Simulation summary

Compound & Symmetry & Theory & Excess of the smallest direct bandgap over the fundamental bandgap at the DD-r2SCANH level [eV] \\
\hline
LiGa$_3$As$_2$Se$_2$ & #115 & DD-r2SCANH with spin-orbit coupling & 0.00 \\
CsTaF$_6$ & #148 & DD-r2SCANH with spin-orbit coupling & 0.10 \\
Sc$_2$(CN$_2$)$_3$ & #167 & DD-r2SCANH & 0.04 \\
Li$_2$BaSn$_2$Te$_4$ & #166 & DD-r2SCANH with spin-orbit coupling & 0.00 \\
Pb$_2$SiS$_4$ & #70 & DD-r2SCANH with spin-orbit coupling & 0.00 \\
Cs$_2$SnP$_2$ & #72 & DD-r2SCANH with spin-orbit coupling & 0.31 \\
Sc$_2$Zr$_8$Ir$_9$AuSb$_{10}$ & #8 & DD-r2SCANH with spin-orbit coupling & 0.04 \\
Ruddlesden-Popper Ba$_2$SnO$_4$ & - & DD-r2SCANH with spin-orbit coupling & 0.32 \\